Calculated properties

* zinc nickel manganese oxide (ZnNiMnO4) in P4122, no. 91: r2SCAN+U and HSE06 largest shear thickness coupling k2 0.0 %, largest clamped film e31f 0.01 C/m², largest harvesting figure 0 GPa
* magnesium cadmium oxide (MgCd2O3) in Cc, no. 9: r2SCAN largest shear thickness coupling k2 18.6 %, largest clamped film e31f 1.02 C/m², largest harvesting figure 12.9 GPa
* silver vanadium sulfide (Ag3VS4) in P-43m, no. 215: r2SCAN+rVV10 and r2SCAN largest shear thickness coupling k2 1.4 %, largest clamped film e31f 0.11 C/m², largest harvesting figure 0.22 GPa
* CdAlSbSe in R3m: r2SCAN+rVV10 and r2SCAN largest shear thickness coupling k2 0.2 %, largest clamped film e31f 0.10 C/m², largest harvesting figure 0.1 GPa
* La2Ti2O7 in Cmc21: r2SCAN largest shear thickness coupling k2 17.0 %, largest clamped film e31f 4.03 C/m², largest harvesting figure 29.7 GPa
* benitoite-type BaO9Si3Ti: r2SCAN largest shear thickness coupling k2 0.0 %, largest clamped film e31f 0.01 C/m², largest harvesting figure 0 GPa
* gold niobium telluride (Au3NbTe4) in P-43m, no. 215: r2SCAN+rVV10 and r2SCAN largest shear thickness coupling k2 1.5 %, largest clamped film e31f 0.19 C/m², largest harvesting figure 0.37 GPa
* Ga2SeTe2 in Cc, no. 9: r2SCAN+rVV10 and r2SCAN largest shear thickness coupling k2 1.0 %, largest clamped film e31f 0.09 C/m², largest harvesting figure 0.06 GPa
* scandium titanium oxide (Sc2Ti4O9) in Cc, no. 9: r2SCAN+U and HSE06 largest shear thickness coupling k2 1.1 %, largest clamped film e31f 0.42 C/m², largest harvesting figure 1.1 GPa
* barium bismuth vanadium oxide (Ba2BiVO6) in Cmc21, no. 36: r2SCAN largest shear thickness coupling k2 3.6 %, largest clamped film e31f 0.43 C/m², largest harvesting figure 1.7 GPa
* CaAlO(BO3) in Ccc2: r2SCAN largest shear thickness coupling k2 3.4 %, largest clamped film e31f 0.60 C/m², largest harvesting figure 4.8 GPa
* cobalt manganese sulfide (Co3MnS4) in P-43m, no. 215: r2SCAN+U and HSE06 largest shear thickness coupling k2 3.4 %, largest clamped film e31f 0.26 C/m², largest harvesting figure 0.99 GPa